* wurtzite AlN, Ag-on-Al substitution (Ag_Al), charge -1, spin 1/2, about C3v symmetry, nucleus: N with 3 Al at 1.86 to 1.87 Å and 1 Ag at 2.14 Å, with the most spin: DFT-HSE06 ¹⁴N A-tensor eigenvalue of smallest magnitude 2.73 MHz, intermediate-magnitude principal value of the ¹⁴N hyperfine tensor 2.73 MHz, largest-magnitude principal value of the ¹⁴N hyperfine tensor 59.0 MHz, core spin-polarisation contribution to the ¹⁴N Fermi contact term -18.7 MHz